Computed values

Sc3Au2CuZn3 [P31m], neutral H interstitial, 27-atom cell, from the pure elements
functional: r2SCAN+SOC
remark: doubtful: it includes the strain energy of another functional's geometry
ΔE_f: -0.1 eV

Mg₄IrPtAl₂ [#187]
functional: r2SCAN-L
remark: doubtful: it includes the strain energy of another functional's geometry
ΔE_f: -0.6 eV atom⁻¹

Co₇P₄ [#187], neutral H in an interstitial position (Hᵢ), 33 atoms per supercell
functional: DFT (PBEsol)
maximum atomic displacement in the host lattice: 0.143 Å

VRh5 [Cmmm]
functional: DFT (PBEsol)
ΔE_f: -0.3 eV atom⁻¹

Pd8GaGe2 [Immm], (001) surface, 11.6 Å film
functional: MS1
mean density of states in a window of roughly ±0.2 eV centred on E_F: 0.455 states/eV per atom

NaHF₂(001) [#58], 8.6 Å slab
functional: DFT-LDA
conduction band minimum below the vacuum level: 1.8 eV

MgNi₂IrO₆ [#146], Co substitutional on Ni (Co_Ni) (site 1 of 2), on 1 of 8 sublattice sites
functional: r2SCAN meta-GGA
remark: doubtful
total magnetization of the cell: 3 Bohr magnetons
highest spin magnetic moment among all atomic sites: 1.369 Bohr magnetons

Ti3B3N [Cmcm], (001) surface, 4.5 Å film
functional: DFT (PBEsol)
E_surf: 3.6 J m-2

alpha-CaF₂, Hf substitutional on Ca (Hf_Ca), on 1 of 8 sublattice sites
functional: vdW-DF2
total magnetization of the cell: 1.925 Bohr magnetons
highest spin magnetic moment among all atomic sites: 1.231 Bohr magnetons

ordered ScSe₀.₂₅S₀.₇₅ [#65], neutral S antisite on the Se site (S_Se), 32 atoms per supercell
functional: r2SCAN meta-GGA
mean density of states in a window of roughly ±0.4 eV centred on E_F: 0.494 states/eV per atom

ordered Ge₀.₅Si₀.₅C(100) [#40], 13.2 Å slab
functional: DFT (PBEsol)
E_vac − E_F: 4.7 eV

V₃PdN [#166], S substitutional on N (S_N), on 1 of 7 sublattice sites
functional: WC
remark: doubtful: it includes the strain energy of another functional's geometry
substitution energy E_sub: 3.8 eV

LiSr₃IrO₆ [#167], Pd substitutional on Ir (Pd_Ir), on 1 of 4 sublattice sites
functional: MS-B86bl
remark: doubtful: it includes the strain energy of another functional's geometry
substitution energy E_sub: 0.2 eV

Cs₃PtO₄(100) [#139], 6.7 Å slab
functional: r2SCAN meta-GGA
mean distance to the closest neighbouring atom: 2.251 Å
slab thickness d between the centres of the outermost atoms: 5.197 Å
minimum interatomic distance: 1.847 Å

ordered CaIn₀.₅Ga₀.₅N [#99], neutral Ga antisite on the N site (Ga_N) (next to 1 Ga), 24 atoms per supercell
functional: r2SCAN+SOC
mean density of states in a window of roughly ±0.4 eV centred on E_F: 0.208 states/eV per atom

SnTeS4, Bi substituting for Sn in a sheet, 1 in 12
functional: DFT (PBEsol)
remark: doubtful
substitution energy E_sub: 1.0 eV

roquesite (CuInS₂), Cd substitutional on Cu (Cd_Cu), 10% Cd doping
functional: HSE06 hybrid DFT
theoretical widest DOS gap near the Fermi level E_F: 1.105 eV
theoretical occupied-unoccupied gap: 0.000 eV
measured: undoped CuInS2 (chalcopyrite, I-42d): band gap 1.53 eV (300 K)

K2NiF4-type Ba₂ZrO₄, Ta substitutional on Ba (Ta_Ba), on 1 of 10 sublattice sites
functional: r2SCAN meta-GGA
substitution energy E_sub: 6.3 eV

Hf₂GaC [#160], neutral Hf antisite on the Ga site (Hf_Ga), vs. pure elements, 28 atoms/cell
functional: HSE06 hybrid DFT
remark: doubtful: it includes the strain energy of another functional's geometry
ΔE_f: 2.4 eV

Au₆In₂Sn [#12]
functional: HISS
theoretical band gap: 0.0 eV

FePt₄(110) [#87], 4.3 Å slab
functional: HISS
remark: doubtful: it includes the strain energy of another functional's geometry
E_surf: 2.3 J m-2

EuFe₂P₂ [#139]
functional: HSEsol
mean density of states in a window of roughly ±0.2 eV centred on E_F: 0.333 states/eV per atom
spin polarization ratio near the Fermi energy: 30.13 %
highest spin magnetic moment among all atomic sites: 6.866 Bohr magnetons

ordered Sn₀.₆Ge₀.₄SSe [#8]
functional: rVV10
ΔE_f: -0.3 eV atom⁻¹

Mg₂SiO₄ [#36], Cu substitutional on Mg (Cu_Mg) (4-fold site), on 1 of 20 sublattice sites
functional: r2SCAN meta-GGA
total magnetization of the cell: 1 Bohr magnetons
highest spin magnetic moment among all atomic sites: 0.662 Bohr magnetons

ScCo₄Sn₂Ge₄(100) [#121], 9.7 Å slab
functional: r2SCAN+rVV10
E_vac − E_F: 4.7 eV

Pt₈Au [#139], neutral N in an interstitial position (Nᵢ), Pt-rich limit, 27-atom supercell
functional: MACE-MPA-0 (machine-learned potential)
ΔE_f: 2.6 eV

Zr₅Ru₄Ni [#123]
functional: HSE06 hybrid DFT
theoretical band gap: 0.0 eV

IrIn₂O₆(001) [#136], 19.7 Å slab
functional: r2SCAN+D3(BJ)
remark: doubtful: it includes the strain energy of another functional's geometry
E_surf: 1.8 J m-2

W2C [Pbcn], V substituting for W, 1 in 16
functional: r2SCAN meta-GGA
unit-cell parameter a: 4.704 Å
lattice parameter b: 6.060 Å
length of lattice vector c: 5.196 Å
average bond length at the dopant site (3 nearest neighbors): 2.060 Å
relative change in volume per atom: -0.775 %

ordered Sr₀.₅Ca₁.₅YO₃ [#8]
functional: MACE-MPA-0 (machine-learned potential)
K_0: 95 GPa

SrCa₂Ga₂ [#139], La substitutional on Sr (La_Sr), on 1 of 5 sublattice sites
functional: SOGGA
mean density of states in a window of roughly ±0.4 eV centred on E_F: 0.907 states/eV per atom

MgZnGa [C2/m], (001) surface, 14.8 Å film
functional: PET-MAD-S 1.6 (machine-learned potential)
E_surf: 0.8 J m-2